According to r²SCAN, OPtZr3 (space group Cmcm, #63) has an average Bader volume of Zr of 15.5 Å^3, an average Bader volume of Pt of 28.1 Å^3 and an average Bader volume of O of 10.9 Å^3.
According to r²SCAN+rVV10, hexagonal Al2BrH6LiO6 has an average Bader volume of Li of 2.9 Å^3, an average Bader volume of Al of 3.1 Å^3, an average Bader volume of O of 14.9 Å^3, an average Bader volume of H of 2.7 Å^3 and an average Bader volume of Br of 45.4 Å^3.
According to r²SCAN+rVV10, CuK2NbS4 (space group Fddd, #70) has an average Bader volume of K of 22.2 Å^3, an average Bader volume of Cu of 13.6 Å^3, an average Bader volume of Nb of 14.1 Å^3 and an average Bader volume of S of 33.1 Å^3.
According to r²SCAN, HfZn3Zr4 (space group P4/mmm, #123) has an average Bader volume of Hf of 22.7 Å^3, an average Bader volume of Zr of 18.3 Å^3 and an average Bader volume of Zn of 20.2 Å^3.
At the r²SCAN level, Ta3Nb3Pd2 (space group C2/m) shows an average Bader volume of Ta of 17.1 Å^3, an average Bader volume of Nb of 15.9 Å^3 and an average Bader volume of Pd of 19.5 Å^3.
At the r²SCAN level, CuSc3Se (space group Cmcm, #63) shows an average Bader volume of Sc of 14.2 Å^3, an average Bader volume of Cu of 32.3 Å^3 and an average Bader volume of Se of 29.3 Å^3.
At the r²SCAN level, HfN4YZr2 (space group R3m, #160) shows an average Bader volume of Y of 12.7 Å^3, an average Bader volume of Hf of 11.1 Å^3, an average Bader volume of Zr of 11.6 Å^3 and an average Bader volume of N of 13.2 Å^3.
According to r²SCAN+U, Co3Li3MnO8 (space group C2/m, #12) has an average Bader volume of Li of 2.9 Å^3, an average Bader volume of Co of 7.1 Å^3, an average Bader volume of Mn of 6.6 Å^3 and an average Bader volume of O of 11.6 Å^3.
At the r²SCAN level, Bi2CaO5 (space group P21/c, #14) shows an average Bader volume of Ca of 12.6 Å^3, an average Bader volume of Bi of 19.0 Å^3 and an average Bader volume of O of 18.6 Å^3.
According to r²SCAN, TaNb2Pd (space group P4mm) has an average Bader volume of Ta of 16.7 Å^3, an average Bader volume of Nb of 16.3 Å^3 and an average Bader volume of Pd of 19.7 Å^3.
At the r²SCAN+rVV10 level, AmI2O8 (space group P21/c, #14) shows an average Bader volume of Am of 13.6 Å^3, an average Bader volume of I of 17.3 Å^3 and an average Bader volume of O of 15.4 Å^3.
At the r²SCAN+rVV10 level, Br6MgPbSn (space group P42nm, #102) shows an average Bader volume of Pb of 25.3 Å^3, an average Bader volume of Mg of 6.1 Å^3, an average Bader volume of Sn of 23.6 Å^3 and an average Bader volume of Br of 40.2 Å^3.